Relaxed structures from a DFT study of the asymmetric 48.2° grain boundary (5 -7 1)/(-1 -1 1) (Σ15) in L12 Al3Li

They can include metastable forms and reference structures, such as a clean host or a free molecule. Learned potentials proposed many of the starting structures, and made any amorphous part.

A form of the boundary (192 Al and 64 Li atoms), relaxed in r2SCAN:
256
Lattice="9.8003 0 0.0086 4.9001 14.1455 -0.0038 -4.6022 2.0823 30.3148" pbc="T T T"
Al 0 0 0
Li 2.45 7.073 0
Al 7.35 7.073 0
Li 8.989 4.807 0.44
Al 4.084 4.805 0.459
Al 6.531 11.888 0.46
Al 11.43 11.886 0.461
Al 0.823 2.539 0.913
Li 5.722 2.534 0.907
Al 3.265 9.611 0.925
Al 8.164 9.617 0.906
Li 2.46 0.292 1.421
Al 7.358 0.273 1.39
Al 4.9 7.355 1.409
Al 9.81 7.356 1.407
Al 1.639 5.091 1.842
Al 6.546 5.08 1.83
Li 4.087 12.166 1.846
Al 8.983 12.16 1.842
Al 3.262 2.812 2.347
Al 8.167 2.82 2.311
Al 5.715 9.898 2.324
Li 10.621 9.895 2.315
Li 7.365 7.642 2.747
Al 0.013 0.574 2.786
Al 4.907 0.566 2.797
Al 2.453 7.633 2.793
Al 8.982 5.341 3.182
Li 4.081 5.353 3.195
Al 6.53 12.439 3.225
Al 11.442 12.435 3.217
Li 0.825 3.07 3.63
Al 5.745 3.071 3.606
Al 8.165 10.151 3.616
Al 3.268 10.167 3.673
Li 7.362 0.834 4.201
Al 4.94 7.9 4.223
Al 9.796 7.942 4.237
Al 2.478 0.858 4.279
Al 6.529 5.695 4.538
Al 1.62 5.692 4.589
Al 4.084 12.787 4.609
Li 8.994 12.765 4.576
Al 8.133 3.326 5.124
Li 5.677 10.405 5.13
Al 10.6 10.458 5.101
Al 3.209 3.385 5.153
Al 0.017 1.142 5.679
Al 4.92 1.145 5.686
Li 2.495 8.214 5.698
Al 7.366 8.187 5.67
Al 4.05 5.885 5.924
Al 8.906 5.894 5.907
Al 6.452 12.976 5.925
Al 11.413 12.989 5.955
Al 0.78 3.74 6.212
Al 5.707 3.724 6.2
Al 8.192 10.774 6.188
Al 3.239 10.857 6.292
Li 2.536 1.113 7.372
Li 9.905 8.207 7.424
Li 7.428 1.152 7.461
Li 5.056 8.158 7.473
Al 2.694 3.871 8.133
Al 7.598 3.883 8.137
Al 2.704 6.649 8.199
Al 7.548 6.691 8.195
Al 5.099 10.937 8.237
Li 10.006 10.94 8.177
Li 5.042 13.762 8.228
Al 9.906 13.781 8.165
Al 0.082 2.402 8.337
Al 5.164 5.322 8.346
Al 7.44 9.477 8.311
Al 7.531 12.388 8.289
Al 5 2.368 8.372
Li 10.016 5.304 8.351
Al 2.629 9.426 8.385
Al 12.372 12.377 8.407
Li 1.83 2.441 10.494
Al 6.739 2.476 10.498
Al 1.841 5.267 10.529
Al 4.238 6.72 10.523
Al 9.127 6.717 10.534
Al 6.665 8.076 10.527
Al 4.261 9.516 10.525
Al 9.134 9.488 10.508
Al 9.169 12.332 10.538
Al -0.646 1.03 10.552
Al 4.245 0.983 10.579
Al 4.25 3.869 10.576
Al 9.161 3.878 10.573
Li 6.728 5.279 10.586
Li 1.748 8.064 10.557
Li 6.693 10.943 10.577
Al 11.577 10.901 10.565
Al 4.246 12.353 10.556
Al 6.701 13.767 10.555
Li 11.597 13.796 10.565
Al 0.977 1.035 12.841
Al 5.875 1.045 12.842
Al 5.887 3.853 12.849
Al 3.418 8.11 12.847
Li 8.32 8.106 12.838
Li 3.429 10.933 12.848
Al 8.335 10.922 12.844
Al 3.43 2.441 12.86
Li 8.333 2.452 12.861
Al 0.99 3.858 12.852
Li 3.43 5.285 12.861
Al 8.347 5.288 12.854
Al 0.978 6.686 12.868
Al 5.876 6.685 12.861
Al 5.881 9.519 12.857
Al 10.77 9.513 12.863
Al 10.775 12.349 12.864
Al 5.887 12.357 12.855
Li 8.327 13.747 12.881
Al 3.424 13.757 12.867
Al 0.16 2.443 15.154
Li 5.064 2.446 15.159
Al 2.614 3.865 15.162
Al 7.514 3.863 15.159
Li 0.164 5.275 15.162
Al 5.068 5.278 15.165
Al 2.614 6.692 15.163
Al 7.514 6.689 15.162
Al 0.162 8.105 15.16
Li 5.062 8.105 15.16
Al 2.611 9.521 15.158
Al 7.511 9.518 15.158
Al 5.057 10.933 15.155
Li 9.961 10.936 15.158
Al 2.611 12.347 15.161
Al 7.51 12.346 15.158
Li 5.061 13.764 15.161
Al 9.965 13.767 15.166
Al 2.612 15.178 15.156
Al 7.513 15.178 15.156
Li 1.798 2.464 17.439
Al 6.701 2.453 17.453
Al -0.65 3.862 17.457
Al 4.238 3.853 17.465
Al 1.79 5.288 17.477
Li 6.696 5.278 17.472
Al -0.645 6.698 17.457
Al 4.244 6.691 17.464
Li 1.805 8.105 17.482
Al 6.707 8.1 17.473
Al 4.249 9.526 17.459
Al 9.147 9.524 17.452
Al 1.778 10.923 17.466
Li 6.695 10.925 17.459
Al 4.238 12.358 17.471
Al 9.135 12.352 17.468
Li 1.792 13.758 17.459
Al 6.695 13.77 17.46
Al 4.25 15.165 17.478
Al 9.147 15.175 17.479
Li 3.432 5.268 19.743
Li 3.397 10.931 19.735
Al 0.964 12.332 19.747
Al 5.875 12.341 19.745
Al 5.88 15.227 19.741
Li -1.472 2.415 19.755
Al 3.424 2.444 19.765
Al 0.956 3.878 19.782
Al 5.879 3.858 19.764
Al -1.452 5.31 19.755
Al 0.991 6.722 19.812
Al 5.864 6.694 19.795
Al 3.46 8.134 19.793
Li 8.377 8.146 19.763
Al 0.998 9.493 19.787
Al 5.887 9.49 19.797
Al 8.284 10.943 19.791
Al 3.386 13.734 19.822
Li 8.295 13.769 19.826
Al 10.771 15.181 19.768
Al -2.247 3.834 21.913
Al 7.496 6.784 21.935
Al 5.125 13.842 21.948
Al 2.594 3.823 22.031
Al 2.685 6.733 22.009
Li 0.109 10.907 21.969
Al 4.961 10.889 21.974
Al 10.043 13.808 21.983
Li 5.082 2.448 22.092
Li 0.119 5.27 22.143
Al 5.026 5.273 22.083
Al 2.577 9.52 22.125
Al 7.421 9.562 22.121
Al 0.219 2.43 22.155
Al 2.527 12.327 22.183
Al 7.431 12.339 22.188
Li 5.069 8.052 22.847
Li 0.22 8.004 22.896
Li 2.697 15.059 22.859
Li 7.589 15.097 22.948
Al 6.886 5.354 24.028
Al 1.933 5.437 24.132
Al 4.417 12.486 24.12
Al 9.344 12.47 24.108
Al -1.288 3.221 24.365
Al 3.673 3.234 24.395
Al 1.218 10.317 24.413
Al 6.075 10.326 24.396
Al 2.759 8.023 24.65
Li 7.629 7.997 24.622
Al 5.205 15.065 24.634
Al 10.108 15.069 24.641
Al -0.475 5.753 25.219
Li 4.448 5.805 25.19
Al 6.916 12.825 25.167
Al 1.992 12.884 25.196
Li 1.131 3.445 25.744
Al 6.041 3.423 25.711
Al 8.505 10.518 25.731
Al 3.596 10.516 25.782
Al 7.647 15.353 26.041
Al 0.329 8.268 26.083
Al 5.185 8.311 26.097
Li 2.763 15.377 26.119
Al 6.857 6.043 26.647
Al 1.96 6.059 26.704
Al 4.38 13.14 26.714
Li 9.3 13.14 26.69
Al -1.317 3.776 27.103
Al 3.595 3.771 27.095
Al 1.143 10.87 27.138
Li 6.044 10.858 27.126
Al 7.672 8.577 27.527
Al 5.218 15.645 27.523
Al 10.111 15.637 27.534
Li 2.76 8.569 27.573
Li -0.496 6.316 28.005
Al 4.41 6.312 27.997
Al 1.957 13.39 28.009
Al 6.863 13.399 27.974
Li 6.038 4.045 28.474
Al 1.142 4.05 28.478
Al 3.579 11.13 28.49
Al 8.486 11.119 28.478
Al 0.315 8.854 28.913
Al 5.224 8.856 28.911
Al 2.767 15.938 28.93
Li 7.665 15.919 28.899
Al 1.961 6.593 29.414
Al 6.86 6.6 29.395
Li 4.403 13.676 29.413
Al 9.302 13.671 29.407
Al -1.305 4.325 29.859
Al 3.593 4.323 29.86
Li 1.136 11.404 29.88
Al 6.041 11.406 29.861
Al 0.298 2.082 30.315

A form of the boundary (192 Al and 64 Li atoms), relaxed in r2SCAN:
256
Lattice="9.8003 0 0.0035 4.9001 14.1455 0.0002 -4.615 2.1306 30.3238" pbc="T T T"
Al 0 0 0
Al 4.9 0 0
Li 2.45 7.073 0
Al 7.35 7.073 0
Li 8.988 4.808 0.443
Al 4.086 4.805 0.46
Al 6.531 11.888 0.46
Al 11.426 11.885 0.461
Al 0.825 2.539 0.912
Li 5.723 2.531 0.911
Al 3.267 9.613 0.928
Al 8.162 9.618 0.906
Li 2.461 0.293 1.424
Al 7.356 0.275 1.394
Al 4.903 7.354 1.412
Al 9.811 7.358 1.402
Al 1.642 5.089 1.834
Al 6.547 5.079 1.828
Li 4.087 12.168 1.846
Al 8.98 12.162 1.845
Al 3.265 2.812 2.346
Al 8.173 2.826 2.311
Al 5.713 9.9 2.327
Li 10.617 9.896 2.311
Al 0.013 0.577 2.789
Al 4.908 0.567 2.801
Al 2.455 7.64 2.783
Li 7.367 7.643 2.754
Al 8.979 5.343 3.176
Li 4.086 5.353 3.194
Al 6.527 12.444 3.228
Al 11.44 12.434 3.215
Li 0.83 3.075 3.626
Al 5.743 3.073 3.611
Al 8.163 10.156 3.615
Al 3.269 10.171 3.673
Li 7.365 0.847 4.208
Al 4.943 7.896 4.231
Al 9.798 7.947 4.23
Al 2.476 0.865 4.281
Al 6.537 5.69 4.544
Al 1.629 5.698 4.555
Al 4.081 12.791 4.603
Li 8.989 12.765 4.577
Al 8.151 3.347 5.124
Li 5.679 10.405 5.136
Al 10.598 10.462 5.098
Al 3.215 3.387 5.171
Al 4.913 1.144 5.685
Al 0.007 1.158 5.686
Li 2.484 8.232 5.683
Al 7.37 8.179 5.688
Al 4.034 5.906 5.918
Al 8.924 5.911 5.901
Al 6.442 12.987 5.928
Al 11.411 12.993 5.949
Al 5.702 3.728 6.211
Al 0.794 3.766 6.206
Al 8.19 10.774 6.189
Al 3.239 10.867 6.292
Li 2.517 1.14 7.383
Li 7.404 1.204 7.443
Li 9.894 8.204 7.444
Li 5.018 8.189 7.462
Al 9.887 13.798 8.15
Al 2.628 3.926 8.185
Al 7.558 3.924 8.184
Al 2.625 6.689 8.18
Al 7.518 6.697 8.204
Al 5.086 10.968 8.245
Li 9.992 10.965 8.176
Li 5.02 13.79 8.226
Al 0.059 2.447 8.344
Al 5.103 5.328 8.34
Al 9.988 5.367 8.346
Al 7.421 9.497 8.317
Al 7.516 12.401 8.289
Li 4.993 2.429 8.376
Al 2.614 9.459 8.393
Al 12.353 12.4 8.4
Al 4.25 1.027 10.546
Li 1.828 2.46 10.49
Al 6.729 2.511 10.509
Al 4.208 6.751 10.505
Al 9.103 6.758 10.549
Al 6.643 8.111 10.53
Al 9.117 9.524 10.512
Al 4.245 9.556 10.531
Al 9.152 12.361 10.541
Al 6.696 13.804 10.546
Li 11.582 13.848 10.539
Al -0.659 1.067 10.563
Al 4.231 3.883 10.561
Al 9.148 3.915 10.591
Al 1.815 5.304 10.569
Li 6.687 5.311 10.591
Li 1.734 8.108 10.575
Al 11.563 10.937 10.568
Li 6.676 10.979 10.58
Al 4.227 12.388 10.557
Al 0.966 1.067 12.844
Al 5.859 1.07 12.844
Al 3.406 8.135 12.848
Al 8.321 10.958 12.843
Al 3.415 2.471 12.866
Li 8.313 2.478 12.872
Al 0.973 3.889 12.854
Al 5.877 3.882 12.851
Li 3.429 5.305 12.86
Al 8.333 5.324 12.863
Al 0.963 6.715 12.875
Al 5.863 6.718 12.865
Li 8.305 8.145 12.85
Al 10.756 9.544 12.867
Al 5.867 9.553 12.856
Li 3.416 10.963 12.852
Al 5.876 12.393 12.853
Al 10.759 12.382 12.859
Al 3.407 13.785 12.87
Li 8.319 13.787 12.864
Al 0.147 2.472 15.167
Li 5.051 2.477 15.165
Al 2.603 3.891 15.168
Al 7.497 3.896 15.165
Li 0.149 5.301 15.164
Al 5.054 5.308 15.166
Al 2.601 6.719 15.166
Al 7.498 6.721 15.167
Al 0.148 8.136 15.163
Li 5.048 8.136 15.163
Al 2.598 9.551 15.159
Al 7.495 9.554 15.16
Al 5.042 10.965 15.16
Li 9.947 10.972 15.161
Al 2.599 12.377 15.161
Al 7.493 12.382 15.158
Li 5.045 13.796 15.161
Al 9.949 13.801 15.158
Al 2.598 15.209 15.163
Al 7.498 15.209 15.163
Li 1.777 2.485 17.462
Al 6.689 2.488 17.456
Al -0.663 3.891 17.466
Al 4.22 3.88 17.473
Al 1.775 5.315 17.482
Li 6.681 5.31 17.473
Al -0.66 6.729 17.459
Al 4.229 6.72 17.47
Li 1.791 8.128 17.475
Al 6.69 8.138 17.477
Al 4.233 9.555 17.46
Al 9.134 9.558 17.451
Al 1.763 10.949 17.462
Li 6.667 10.968 17.466
Al 4.219 12.391 17.475
Al 9.123 12.384 17.471
Li 1.783 13.795 17.454
Al 6.681 13.801 17.46
Al 4.237 15.203 17.482
Al 9.13 15.206 17.482
Li 3.42 5.294 19.745
Li 3.409 10.962 19.734
Al 0.948 12.358 19.735
Li -1.486 2.425 19.786
Al 3.401 2.469 19.78
Al 0.945 3.912 19.784
Al 5.869 3.885 19.769
Al -1.467 5.336 19.758
Al 0.979 6.749 19.814
Al 5.852 6.717 19.795
Al 3.454 8.162 19.795
Li 8.362 8.165 19.751
Al 0.993 9.515 19.776
Al 5.888 9.522 19.821
Al 8.281 10.969 19.757
Al 5.865 12.39 19.765
Al 3.367 13.762 19.816
Li 8.268 13.813 19.836
Al 5.846 15.246 19.779
Al 10.755 15.206 19.762
Al -2.257 3.872 21.925
Al 7.482 6.814 21.933
Li 5.103 13.844 21.95
Al 2.58 3.872 22.037
Al 2.675 6.776 22.008
Al 0.108 10.906 21.98
Al 4.993 10.945 21.985
Al 10.037 13.826 21.982
Li 5.076 2.483 22.1
Li 0.104 5.308 22.149
Al 5.01 5.305 22.08
Al 2.578 9.576 22.122
Al 7.471 9.584 22.145
Al 2.538 12.349 22.142
Al 7.468 12.347 22.141
Al 0.209 2.475 22.176
Li 0.202 8.069 22.882
Li 5.078 8.084 22.863
Li 2.692 15.069 22.882
Li 7.579 15.133 22.943
Al 6.858 5.406 24.034
Al 1.907 5.499 24.137
Al 4.394 12.545 24.115
Al 9.302 12.507 24.119
Al -1.315 3.28 24.377
Al 3.654 3.285 24.397
Al 1.172 10.362 24.425
Al 6.062 10.367 24.407
Li 7.612 8.041 24.643
Al 2.726 8.094 24.637
Al 5.184 15.128 24.64
Al 10.089 15.115 24.64
Al -0.501 5.811 25.228
Li 4.417 5.868 25.189
Al 1.945 12.926 25.201
Al 6.881 12.886 25.154
Li 1.107 3.507 25.748
Al 6.015 3.482 25.723
Al 3.559 10.583 25.782
Al 8.467 10.575 25.77
Al 7.62 15.408 26.045
Al 0.298 8.326 26.096
Al 5.153 8.377 26.095
Li 2.731 15.426 26.118
Al 1.933 6.117 26.71
Al 6.827 6.102 26.652
Al 4.354 13.2 26.715
Li 9.266 13.198 26.7
Al -1.344 3.839 27.111
Al 3.57 3.829 27.097
Li 6.01 10.92 27.132
Al 1.117 10.929 27.15
Al 7.641 8.632 27.542
Al 5.189 15.706 27.524
Al 10.083 15.696 27.537
Li 2.729 8.63 27.572
Li -0.521 6.377 28.015
Al 4.383 6.373 27.999
Al 1.923 13.447 28.014
Al 6.831 13.461 27.98
Al 1.116 4.111 28.481
Li 6.009 4.105 28.479
Al 3.549 11.194 28.498
Al 8.454 11.184 28.491
Al 0.285 8.915 28.923
Al 5.193 8.918 28.913
Al 2.74 15.998 28.932
Li 7.635 15.98 28.902
Al 1.935 6.655 29.419
Al 6.829 6.66 29.398
Li 4.373 13.742 29.415
Al 9.271 13.733 29.413
Al -1.33 4.388 29.865
Al 3.565 4.385 29.866
Li 1.108 11.465 29.883
Al 6.01 11.468 29.866

A form of the boundary (204 Al and 68 Li atoms), relaxed in r2SCAN:
272
Lattice="9.8003 0 0.0042 4.9001 14.1455 0.0017 1.8849 -6.9674 32.1735" pbc="T T T"
Al 0 0 0
Al 4.9 0 0
Li 2.45 7.073 0
Al 7.35 7.073 0
Al 4.084 4.803 0.457
Li 8.983 4.806 0.456
Al 6.542 11.88 0.455
Al 11.433 11.879 0.465
Al 10.622 2.546 0.929
Li 5.722 2.551 0.932
Al 8.172 9.617 0.933
Al 13.067 9.618 0.939
Li 2.454 0.28 1.38
Al 7.353 0.275 1.389
Al 4.898 7.351 1.39
Al 9.798 7.358 1.376
Al 6.54 5.086 1.841
Al 11.433 5.091 1.811
Li 13.89 12.145 1.816
Al 8.989 12.157 1.831
Al 3.278 2.834 2.329
Al 8.172 2.828 2.335
Al 5.724 9.895 2.323
Li 10.622 9.906 2.349
Al 9.811 0.551 2.739
Al 4.906 0.565 2.763
Li 7.353 7.637 2.766
Al 12.246 7.627 2.758
Li 4.088 5.361 3.236
Al 8.986 5.372 3.238
Al 6.538 12.441 3.226
Al 11.431 12.427 3.261
Al 5.738 3.119 3.699
Li 10.641 3.115 3.683
Al 8.179 10.192 3.712
Al 13.074 10.184 3.724
Al 2.44 0.816 4.128
Li 7.352 0.832 4.118
Al 4.906 7.907 4.143
Al 9.789 7.91 4.151
Al 11.434 5.63 4.533
Al 13.902 12.69 4.526
Al 6.544 5.642 4.593
Li 8.989 12.697 4.551
Al 3.264 3.423 5.148
Li 5.73 10.471 5.135
Al 8.214 3.376 5.157
Al 10.639 10.477 5.201
Al 9.804 1.165 5.443
Al 4.898 1.175 5.477
Li 12.253 8.235 5.493
Al 7.347 8.264 5.531
Al 1.599 -1.179 6.044
Al 4.065 5.935 6.016
Al 6.478 -1.138 6.069
Li 8.949 5.87 6.067
Al 10.64 3.648 6.614
Li 5.745 3.689 6.603
Al 8.174 10.777 6.604
Al 13.081 10.769 6.61
Li 2.394 1.38 6.812
Al 7.31 1.374 6.842
Al 9.712 8.457 6.846
Al 4.872 8.468 6.873
Al 4.061 -0.772 7.129
Al 8.965 -0.78 7.119
Al 11.462 6.247 7.109
Al 6.499 6.332 7.213
Li 3.353 3.674 8.336
Li 10.681 10.746 8.284
Li 8.279 3.649 8.399
Li 5.785 10.788 8.379
Al 5.936 -0.675 9.091
Al 1.022 -0.639 9.08
Al 5.881 2.119 9.097
Al 10.779 2.159 9.115
Li 3.447 6.413 9.112
Li 8.28 9.237 9.142
Al 13.15 9.252 9.076
Al 10.682 4.974 9.235
Al 8.333 6.419 9.176
Al 10.771 7.862 9.211
Al 3.442 0.81 9.273
Al 8.372 0.793 9.272
Al 5.862 4.909 9.31
Al 5.811 7.847 9.33
Al 8.233 12.04 9.267
Al 13.151 11.984 9.282
Li 5.067 -2.09 11.435
Al 9.978 -2.043 11.421
Al 7.457 2.205 11.435
Al 9.904 3.553 11.428
Al 12.366 4.976 11.437
Al 7.493 -0.656 11.5
Al 2.594 -0.638 11.498
Al 5.084 0.743 11.473
Li 9.95 0.765 11.512
Al 2.555 2.213 11.485
Li 4.986 3.558 11.493
Al 7.495 5 11.452
Al 5.013 6.388 11.494
Li 9.929 6.423 11.504
Al 7.48 7.836 11.484
Al 12.403 7.816 11.464
Al 9.937 9.246 11.474
Li 5.034 9.281 11.483
Al 12.381 10.61 11.492
Al 7.49 10.659 11.477
Li 1.766 -2.067 13.793
Al 6.671 -2.076 13.783
Al 4.226 -0.653 13.772
Al 9.126 -0.665 13.776
Li 6.677 0.767 13.795
Al 11.586 0.773 13.782
Al 4.213 2.169 13.796
Al 9.114 2.17 13.78
Al 6.656 3.591 13.773
Li 11.55 3.6 13.772
Al 4.205 4.999 13.79
Al 9.114 5.005 13.78
Li 6.663 6.416 13.774
Al 11.568 6.411 13.771
Al 9.121 7.844 13.779
Al 14.009 7.832 13.788
Al 6.658 9.241 13.793
Li 11.562 9.232 13.801
Al 9.112 10.663 13.767
Al 14.011 10.672 13.768
Al 0.949 -3.484 16.086
Al 5.85 -3.484 16.086
Al 3.4 -2.075 16.084
Li 8.303 -2.071 16.086
Al 5.854 -0.653 16.092
Al 10.751 -0.654 16.089
Li 3.402 0.755 16.08
Al 8.308 0.76 16.093
Al 5.852 2.173 16.089
Al 10.75 2.175 16.089
Al 3.399 3.589 16.086
Li 8.3 3.589 16.086
Al 5.849 5.002 16.084
Al 10.747 5.004 16.083
Al 8.291 6.417 16.08
Li 13.197 6.422 16.092
Al 5.848 7.831 16.083
Al 10.745 7.83 16.08
Li 8.296 9.248 16.087
Al 13.199 9.252 16.089
Al 2.588 -3.495 18.404
Al 7.487 -3.486 18.405
Li 5.037 -2.055 18.372
Al 9.941 -2.064 18.379
Al 2.59 -0.654 18.385
Al 7.478 -0.666 18.393
Al 5.031 0.766 18.401
Li 9.936 0.761 18.398
Al 7.485 2.172 18.393
Al 12.394 2.178 18.382
Li 5.049 3.577 18.401
Al 9.943 3.586 18.399
Al 7.485 5.007 18.393
Al 12.386 5.008 18.377
Al 5.013 6.404 18.391
Li 9.922 6.41 18.377
Al 7.473 7.842 18.396
Al 12.374 7.831 18.4
Li 14.833 9.244 18.38
Al 9.928 9.253 18.389
Al 9.109 -3.482 20.695
Al 4.218 -3.433 20.681
Al 6.663 -2.069 20.699
Li 11.565 -2.103 20.689
Al 9.12 -0.659 20.689
Al 4.196 -0.638 20.708
Li 6.67 0.754 20.668
Al 11.586 0.789 20.678
Al 4.233 2.201 20.735
Al 9.104 2.178 20.721
Al 6.695 3.624 20.745
Li 11.613 3.619 20.679
Al 9.143 4.972 20.738
Al 14.044 4.965 20.687
Li 6.649 6.412 20.661
Al 11.515 6.434 20.7
Al 9.106 7.833 20.673
Al 14.005 7.815 20.675
Li 11.532 9.268 20.738
Al 6.621 9.22 20.752
Al 10.788 -0.669 22.842
Al 8.366 -4.863 22.905
Al 3.448 -4.807 22.89
Al 5.917 2.204 22.938
Al 10.737 2.268 22.862
Al 8.227 6.384 22.9
Al 13.157 6.367 22.9
Li 8.319 -2.059 23.03
Al 5.828 -0.685 22.962
Al 8.266 0.758 22.996
Al 3.449 -2.075 23.096
Li 3.352 0.765 23.057
Al 5.82 5.018 23.058
Al 10.719 5.058 23.075
Al 15.577 7.816 23.092
Al 10.663 7.852 23.081
Li 10.814 -3.611 23.794
Li 8.32 3.528 23.774
Li 13.246 3.503 23.836
Li 5.919 -3.569 23.888
Al 10.1 0.845 24.959
Al 12.539 7.949 25.043
Al 5.137 0.931 25.063
Al 7.634 7.957 25.054
Al 6.887 -1.28 25.327
Al 11.727 -1.291 25.299
Al 9.289 5.803 25.33
Li 14.205 5.797 25.36
Al 3.518 -3.592 25.563
Al 8.425 -3.599 25.568
Al 5.959 3.529 25.559
Li 10.854 3.489 25.57
Li 7.65 1.307 26.105
Al 10.121 8.316 26.103
Al 15.001 8.356 26.128
Al 12.534 1.242 26.156
Al 9.253 -1.087 26.641
Li 4.346 -1.058 26.679
Al 6.795 6.012 26.73
Al 11.701 6.002 26.695
Al 5.96 -3.3 26.971
Li 10.869 -3.293 27.038
Al 8.385 3.801 27.015
Al 13.335 3.754 27.025
Al 2.698 -5.513 27.646
Li 7.61 -5.52 27.622
Al 5.165 1.548 27.639
Al 10.055 1.535 27.579
Al 6.81 -0.733 28.021
Al 11.693 -0.73 28.029
Al 14.159 6.361 28.044
Li 9.248 6.346 28.055
Al 3.525 -3.007 28.448
Al 8.42 -3.015 28.461
Li 5.958 4.062 28.489
Al 10.861 4.058 28.473
Al 10.061 -5.264 28.946
Al 5.168 -5.25 28.911
Al 7.613 1.805 28.934
Li 12.511 1.816 28.936
Li 9.246 -0.46 29.406
Al 4.353 -0.45 29.415
Al 6.788 6.626 29.434
Al 11.693 6.612 29.409
Li 5.977 -2.728 29.823
Al 10.876 -2.718 29.849
Al 8.427 4.349 29.837
Al 13.321 4.343 29.843
Al 7.61 -4.98 30.341
Al 10.059 2.092 30.331
Li 2.709 -4.968 30.357
Al 5.166 2.086 30.361
Al 6.801 -0.181 30.796
Al 11.701 -0.174 30.783
Al 9.246 6.902 30.784
Li 14.145 6.897 30.793
Al 3.532 -2.441 31.233
Al 8.428 -2.439 31.24
Al 5.977 4.631 31.243
Li 10.877 4.626 31.24
Al 5.166 -4.702 31.708
Al 10.057 -4.703 31.718
Li 7.616 2.371 31.716
Al 12.515 2.374 31.715
